Computed values

Calculations on Mg substituting for Sc in ScRh3C [Pm-3m] (1 in 8) with r²SCAN+D3(BJ)-ATM (remark: doubtful) yield an energy of substitution of 1.25 eV.

Calculations on BiMnS₂ [C2/m] with HISS yield a theoretical E_g of 0.00 eV.

Calculations on the (100) surface plane of Br₂HK [I4/mcm] (7.3 Å film) with SCAN yield an IP of 7.21 eV.

With HSE, we obtain for VIr3 [Pm-3m] an electronic DOS in a window of about ±0.4 eV centered on the Fermi energy of 0.357 states/eV per atom.

Calculations on a neutral vacant Ni site (next to 2 Co, 8 Cu and 2 Ni) in CoCu₄Ni₃ [P4̄m2] (32-atom cell) with r²SCAN yield an electronic DOS in a window of about ±0.4 eV centered on the Fermi energy of 0.784 states/eV per atom, a spin polarization around the Fermi energy of -56.32 %, a total spin moment per cell of 12.8 Bohr magnetons and a highest spin magnetic moment among all atomic sites of 1.962 Bohr magnetons.

With r²SCAN, we obtain for AlNiScZn [Imm2] a bulk modulus of 120 GPa.

With LDA, we obtain for ScSi [Pnma] an electronic DOS in a window of about ±0.2 eV centered on the Fermi energy of 0.529 states/eV per atom.

With r²SCAN+SOC, we obtain for Pt₃S₄Se₄Ta [P3m1] an electronic DOS in a window of about ±0.4 eV centered on the Fermi energy of 0.200 states/eV per atom.

With HISS, we obtain for Sc2Co3Ga [P63/mmc] a magnetic moment per atom of 0.65 μ_B/atom.

Calculations on the (101) surface plane of BaPSc [P4/nmm] (7.8 Å film) with r²SCAN yield a γ_surf of 0.89 J m-2.

Calculations on NaS₂Sb [C2/m] with GGA-PBEsol yield a strong optical absorption onset E_onset at 10 μm⁻¹ of 2.155 eV, a R(589 nm) of 38.43 %, a real refractive index (589 nm) of 4.218, an imaginary refractive index (589 nm) of 0.421, a real refractive index (193 nm) of 0.693 and an imaginary refractive index (193 nm) of 1.722.

With GGA-PBEsol, we obtain for the (010) surface of Sr2InNbO6 [P21/c] (11.5 Å film) a theoretical E_g of 2.63 eV.

Calculations on a Fe dopant on a Ge site in Ge₂Hf₃ [P4/mbm] (1 in 12) with SOGGA11 yield an electronic DOS in a window of about ±0.4 eV centered on the Fermi energy of 0.701 states/eV per atom.

Calculations on a neutral native Bi interstitial in BiCsLiTl [R3m] (32-atom cell, from the pure elements) with vdW-DF (remark: doubtful: it includes the strain energy of another functional's geometry) yield an E_form of 1.10 eV.

With GGA-PBEsol, we obtain for a neutral Ni vacancy (site 1 of 4) in LaY3Ni8 [Cm] (36-atom cell) an electronic DOS in a window of about ±0.4 eV centered on the Fermi energy of 0.689 states/eV per atom.

With GGA-PBEsol, we obtain for a (100) surface slab of CoGeSm (about 11 Å thick, with Pb for the outermost Ge) (remark: doubtful) a magnetic moment per atom of 1.78 μ_B/atom.

With BEEF-vdW, we obtain for the (110) surface plane of TiW [Cmme] (7.7 Å film) an electron work function of 4.03 eV.

Calculations on a neutral vacant Au site in Au₂Ga₂HfLa [Amm2] (24-atom cell) with GGA-PBEsol (remark: doubtful: the average over energy may be far from the value at the Fermi level itself, and can even change the other way) yield an electronic DOS in a window of about ±0.4 eV centered on the Fermi energy of 0.655 states/eV per atom.

Calculations on a B dopant on a Ga site in ordered In₀.₇₅Ga₀.₂₅Sb [I4̄2m] (1 in 4) with r²SCAN yield a theoretical gap between the highest occupied and lowest unoccupied levels of 0.069 eV.

Calculations on a (11-20) film of ScCu4P2 (about 8 Å thick (on the ordered crystal's own axes), with Co for the outermost Cu) with r²SCAN yield a magnetic moment per atom of 0.49 μ_B/atom.

Calculations on Pb4MgSe4S [I4] with r²SCAN yield an enthalpy of formation of -0.82 eV per atom.

Calculations on the (100) surface plane of Fe₂Si₂Tm [I4/mmm] (3.9 Å film) with r²SCAN yield a spin polarization around the Fermi energy of -52.18 % and a highest spin magnetic moment among all atomic sites of 2.402 Bohr magnetons.

Calculations on a neutral native Sr interstitial in CuPtSrZn [R3m] (32-atom cell, from the pure elements) with HSE (remark: doubtful: it includes the strain energy of another functional's geometry) yield an E_form of 2.17 eV.

With r²SCAN, we obtain for Ti2VO6 [P42/mnm] a highest spin magnetic moment among all atomic sites of 0.934 Bohr magnetons.